DFT results

r2SCAN+rVV10 run on amorphous-phase Al2O3 with a clean, unfunctionalized surface, etch step CHF3(g) → CF2 (near the surface, with no covalent bond to it) + F (on 1 Al) + H (on 1 O) (CHF3 breaking its C-F bond), in-plane cell area of 1.11 nm² (remark: one patch of a glass that a learned potential made; other bonds change too) finished: change in surface-normal dipole per cell at the TS vs. the pre-reaction surface (outward positive) = 0.34 e Å
r2SCAN+rVV10 run on AlN(10-10), with one NH2 on each top Al and one H on each top N, etch step *Al + *NH + HF(g) + HF(g) → *Al-F + *NH-H + HF(g) (HF splitting its H-F bond over Al and NH, with a second HF as the proton's relay), 0.93 nm² cell (remark: other bonds change too; the saddle covers only a later part of the step) finished: change in surface-normal dipole per cell at the TS vs. the pre-reaction surface (outward positive) = -0.05 e Å
r2SCAN+rVV10 run on hydrogen-terminated germanium (110) with one Ge-H bond per top-layer atom, etch step (*Ge)(*GeH)2Ge(OH) + HF(g) → (*Ge)(*GeH)GeF(OH) + *GeH2 (HF breaking the Ge-Ge chain bond), in-plane cell area of 1.36 nm² finished: change in surface-normal dipole per cell at the TS vs. the pre-reaction surface (outward positive) = -0.04 e Å, Hirshfeld charge of the reacting F in the TS = -0.24 e, Hirshfeld charge of the reacting H in the TS = 0.01 e, μ_⊥(products adsorbed) − μ_⊥(initial surface) per cell, positive toward the vacuum = 0.03 e Å
r2SCAN+rVV10 run on α-quartz SiO2(10-10) with 7.6 vicinal silanols per 100 Å², etch step (*O)2SiF2 + HF(g) + HF(g) → (*O)SiF3 + *OH + HF(g) (HF breaking the Si-O back bond, with a second HF as the proton's relay; once the site has reacted with 1 HF), in-plane cell area of 1.31 nm² finished: change in perpendicular dipole moment per cell from the starting surface to the end of the step (positive towards the vacuum, any evolved gas removed) = 0.05 e Å
r2SCAN+rVV10 run on silicon (100) surface in the 2×1 reconstruction with one hydrogen atom at each end of every dimer, etch step (*Si)2(*SiH)SnH + HCl(g) → (*Si)(*SiH)SnHCl + *SiH (HCl breaking the Sn-Si back bond; Sn in place of the reacting Si atom), in-plane cell area of 1.18 nm² finished: change in perpendicular dipole moment per cell from the starting surface to the end of the step (positive towards the vacuum, any evolved gas removed) = -0.27 e Å
r2SCAN+rVV10 run on otherwise passivated Si(001)-(2×1):H surface, reaction Ga(CH3)2* + H* → GaCH3* + CH4(g) (elimination from an adsorbed fragment; the group's CH3 leaves with the other site's H) at neighbouring atoms of two dimers in one row (Ge-Ga(CH3)2 and Ge-H), simulation cell of area 2.36 nm² finished: out-of-plane dipole moment change per cell from the starting surface to the transition state (outward positive) = 0.18 e Å, Hirshfeld partial charge of the reacting Ge at the TS = -0.04 e, Hirshfeld partial charge of the reacting H at the TS = 0.00 e, Hirshfeld partial charge of the reacting Ga at the TS = 0.33 e, Hirshfeld partial charge of the reacting C at the TS = -0.17 e, net change over the step in the simulation cell's out-of-plane dipole (positive outwards, initial surface to final surface, any gas-phase product removed) = -0.04 e Å
r2SCAN+rVV10 run on hydroxylated monoclinic HfO2(001) surface bearing 7.6 bridging OH per nm², reaction O-H* + O-Ti(OiPr)3* → (O)2Ti(OiPr)2* + iPrOH (later ligand exchange; following O-H* + Ti(OiPr)4 → O-Ti(OiPr)3* + iPrOH; the grafted Ti is bonded to two O and one OH of the surface), simulation cell of area 1.06 nm² finished: net change over the step in the simulation cell's out-of-plane dipole (positive outwards, initial surface to final surface, any gas-phase product removed) = 0.07 e Å
r2SCAN+rVV10 run on β-Si3N4(0001) with Cl and NH coverages of 6.0 and 6.0 nm⁻², etch step (*N)2(*NH)SiCl + HF(g) + H2O(g) → (*N)2SiClF + *NH2 + H2O(g) (HF breaking the Si-N back bond (to *NH), with H2O as the proton's relay), in-plane cell area of 1.50 nm² (remark: the path runs on past a lower adduct) finished: change in perpendicular dipole moment per cell from the starting surface to the end of the step (positive towards the vacuum, any evolved gas removed) = -0.11 e Å
r2SCAN+rVV10 run on hydroxylated wurtzite ZnO(0001), with 5.6 bridging OH per nm², reaction O-H* + O-ZnCl* → (O)2Zn* + HCl (later ligand exchange; following O-H* + ZnCl2 → O-ZnCl* + HCl; the grafted Zn is bonded to one O and one OH of the surface), simulation cell of area 1.08 nm² (remark: the polar slab has an unscreened field; the saddle may be that of another motion) finished: out-of-plane dipole moment change per cell from the starting surface to the transition state (outward positive) = 0.01 e Å